Q: What does PBE0-D3(BJ)/SMD//B3LYP-D4 give for hydrolytic Si–O bond scission in water for the SiH$_2$(OSiH$_3$)–OSiH$_3$ cluster model of hydrogen silsesquioxane (HSQ) (model with 3 extra explicit waters, reacting associatively in pure water) (remark: this method missed its lab check; in ωB97M-V/SMD it lies below a neighboring minimum, so is no barrier from that side; the vibrations don't confirm a saddle)?
A: The Gibbs energy of the first transition state relative to the separated reactants (Si-O forms, 25 °C) is 43.5 kJ/mol.

Task: estimate the r²SCAN+rVV10 result for a freestanding (001)-oriented ZrO$_2$ thin film 6 cation layers thick, cut from the ferroelectric orthorhombic Pca2_1 phase (polar c axis, 2 NH$_3$ adsorbed on each surface per 27 Å² cell, surfaces labeled by the as-cut polarization) (remark: not checked against measurements; the film left that phase as it relaxed, and what it became depends on the search; sensitive to the arrangement of H; the k-mesh can miss a band edge).
Answer: ionisation energy (polarization's positive face) 3.82 eV and ionisation energy (polarization's negative face) 5.02 eV

Task: estimate the LAK on r²SCAN geometries result for an O atom (bonded to 1 In and 2 Ga at 1.83 to 2.17 Å) in low-density amorphous InGaZnO$_4$ (5.24 g/cm³) (pristine, quenched model 3) (remark: such values missed their lab check; a learned potential made the glass; the sign means little, as η is near 1).
Answer: quadrupole coupling C_Q of ¹⁷O 4.63 MHz

Q: What does PBEsol give for Hf$_{0.5}$Zr$_{0.5}$O$_2$ (polar orthorhombic Pca2₁) doped with Lu on 12.5% of the cation sublattice and charge-balanced by vacancies on 3.12% of O sites (unstressed, one Hf$_{14}$Zr$_{14}$Lu$_4$O$_{62}$ special quasi-random structure, single-domain, long axis labelled 1, positive 3 along the polarization relative to the fluorite parent phase) (remark: not checked against measurements; functionals disagree widely)?
A: The piezoelectric constant d33 is -1.1 pm/V and the piezoelectric constant d33,f of a clamped film (along c) is -1.33 pm/V.

Task: estimate the ωB97X-D3(BJ) result for gaseous SiHCl2I⁺ (doublet, cation of: dichloroiodosilane).
Answer: largest Cl-Si-H angle 116 degrees, smallest Cl-Si-I angle 93 degrees, largest Cl-Si-I angle 107 degrees and H-Si-I angle 105 degrees

Q: What does BEEF-vdW on rev-vdW-DF2 geometries give for an ordered monolayer of the alcohol C18H38O (R-OH → RO* + ½ H2, R = octadecyl) on unmodified molybdenum (110) (surface density 4.77 molecules per nm², 1 in each cell) (remark: not checked against measurements)?
A: The reaction energy per molecule (from the uncoated surface and the gas, negative if favourable) is -2.53 eV and the work function of the uncoated surface is 4.79 eV.

Task: estimate the ωB97M-V//PBE0-D3(BJ) result for the gas-phase reaction In(iPr-amd)3 + H2O → In(OH)(iPr-amd)2 + HiPr-amd (iPr-amd: N,N'-diisopropylacetamidinato) (remark: not checked against measurements).
Answer: reaction enthalpy at 298 K 52.5 kJ/mol, Gibbs energy of reaction at 298 K and 1 bar 27 kJ/mol, Gibbs energy of reaction at 500 K and 1 bar 9 kJ/mol and Gibbs energy of reaction at 700 K and 1 bar -9 kJ/mol

Task: estimate the PBEsol + Landauer transport result for titanium replacing aluminum at a Σ5 (310)[001] symmetrical tilt boundary in CsCl-structured RuAl (with 3.55 solute atoms per square nanometre) (remark: the same calculation in r2SCAN missed its lab check on pure metals' clean boundaries; the solute hardly binds there; the solute's site lies off the boundary plane; may not be converged).
Answer: specific resistance added to the clean boundary's 0.11 fΩ m², specific resistance 2.36 fΩ m², mean electron reflection probability 75.6 % and Landauer conductance per area 0.3204 ×10¹⁵ S/m²